DFT results

| Compound | Case | Method | Remark | Result |
|---|---|---|---|---|
| free-standing (001) slab of monoclinic (P21/c) HfO2 with 4 cation layers | 2 H2O(ads) per side per cell, cell area 26 Å² | r²SCAN+rVV10 | not checked against measurements; sensitive to the arrangement of H; the k-mesh can miss a band edge | ionisation energy (mean of both faces) 6.41 eV; electron affinity (mean of both faces) 1.67 eV; calculated band gap (counting any surface states) 4.74 eV |
| gas-phase dissociation InMe2(NH2) → InMe2 + NH2 | - | PBE0-D3(BJ)//ωB97X-D3(BJ) | not checked against measurements | bond dissociation energy at 0 K 3.14 eV |
| Ge(110), with one H on each top Ge atom | etch step (*Ge)(*GeH)2GeH + HF(g) + HF(g) → (*Ge)(*GeH)2GeF + HF(g) + H2(g) (HF replacing H, with a second HF as the proton's relay), 1.36 nm² cell | HSE06-D3(BJ)//r²SCAN+rVV10 | its k-points omit Γ, so the gap may be too wide | lowest unoccupied level of the slab (after the step, with any gaseous product gone, relative to vacuum) -2.88 eV |
| β-Si3N4 | Si monovacancy, charge -3, spin 1/2, about Cs symmetry, nucleus: Si with 4 N at 1.66 to 1.74 Å, 1.66 Å from the atom with the most spin | hybrid DFT (HSE06) | the isotropic part lacks core polarization | isotropic ²⁹Si hyperfine coupling a 26.9 MHz; axial ²⁹Si hyperfine coupling b (A∥ = a + 2b) -1.83 MHz |